Q: What does r²SCAN+U+rVV10 shifted to the HSE06 gap give for Rb$_2$CrBrCl$_3$ (space group #41)?
A: The refractive index in the long-wavelength limit is 1.78, the clamped-ion dielectric permittivity ε(∞) is 3.16, the RI at 589 nm is 1.89, the birefringence Δn at long wavelengths is 0.134, the refractive-index anisotropy at 589 nm is 0.264 and the Abbe's number is 5.1.

Task: estimate the r2SCAN result for Ba$_3$Pt$_2$In$_3$ (space group #63).
Answer: colour parameter L* 72, a* coordinate in CIELAB color space 4, yellowness (b*) 2 and CIE 1976 a,b chroma 5